Simulation summary

YScRhPt [No. 99], neutral Pt monovacancy, 32-atom simulation cell; r2SCAN+SOC; N(E) within ~0.4 eV of EF 0.499 states/eV per atom